Computed values

According to GGA-PBEsol, orthorhombic BeZn<sub>2</sub>S<sub>2</sub>Se (Imm2) has a directionally averaged hole effective mass (harmonic mean) of 0.388 m₀, an arithmetic mean of the Voigt and Reuss shear moduli of 40.11 GPa, a Hill Young's modulus E<sub>H</sub> of 103.0 GPa, a ν<sub>H</sub> of 0.283 and a polycrystalline longitudinal sound velocity of 5.581 km/s.